A pair made of a F-for-O substitution and an interstitial H atom in Si2N2O (No. 36) (charge -1, spin 1/2, about Cs symmetry, nucleus: Si with 1 O at 1.64 Å and 3 N at 1.72 to 1.73 Å, 3.07 Å from the atom with the most spin, mean of 2 alike) was studied in HSE06 (remark: this charge is never the stable one; the isotropic part lacks core polarization), where its isotropic ²⁹Si hyperfine coupling a equals -21.9 MHz and its axial ²⁹Si hyperfine coupling b (A∥ = a + 2b) equals -1.31 MHz.

a free-standing SnO2(001) thin film (rutile, P42/mnm, 10 cation layers) (bare) was studied in r²SCAN+rVV10 (remark: not checked against measurements), where its spacing between cation layers 1 and 2 (counted from the surface, mean of both faces) equals 1.267 Å, its spacing between cation layers 2 and 3 (counted from the surface, mean of both faces) equals 1.812 Å, its spacing between cation layers 3 and 4 (counted from the surface, mean of both faces) equals 1.479 Å, its spacing between cation layers 4 and 5 (counted from the surface, mean of both faces) equals 1.687 Å and its spacing between cation layers 5 and 6 (counted from the surface, mean of both faces) equals 1.527 Å.